Experimentally, CeS (phase not stated) has a work function of 3.95 eV (1700 K, thermionic emission). According to DFT (PBEsol), a (110) slab of rock-salt CeS (film thickness 9.9 Å) has a work function of 2.42 eV.

At the SevenNet-l3i5+D3(BJ) (machine-learned potential) level, a neutral Hf vacancy in ordered Hf0.5Zr0.5S2 (P-3m1, trigonal) (in-plane strain: +1.5% biaxial, plane: (0001), cell size: 24 atoms, μi = μi(pure element)) (remark: doubtful) shows a defect formation energy of 7.31 eV.

According to GLLB-SC, a 2D sheet of As4P3Br3 (Cm, monoclinic) (2 layers thick) has a calculated band gap of 1.23 eV.

At the DFT-LDA level, a neutral N vacancy (next to 6 Sc) in Sc2AlN3 (P-3m1, trigonal) (24-atom supercell, referenced to the pure elements) (remark: doubtful: it includes the strain energy of another functional's geometry) shows a defect formation energy of 4.81 eV.

According to PET-OMat-S (machine-learned potential), a neutral Ga vacancy in InAl2GaO6 (R3, rhombohedral) (40-atom supercell, referenced to the pure elements) has a defect formation energy of 8.53 eV.

According to DFT-LDA, a 2D sheet of ordered InTe0.5Se0.5 (Cm, monoclinic) (1 monolayer) (remark: doubtful) has an ionization energy of 5.81 eV.

Measurements on InP (F-43m) find a band gap of 1.35 eV (sphalerite, at Γ). At the PBE0@PBE level, zinc-blende InP shows a calculated band gap of 2.17 eV.

Measurements on Ta (Im-3m) find a work function of 4.15 eV (single crystal, (001) face). At the revPBE level, the (001) surface of Ta (Pm-3n) (3.3 Å film) shows a work function of 4.21 eV.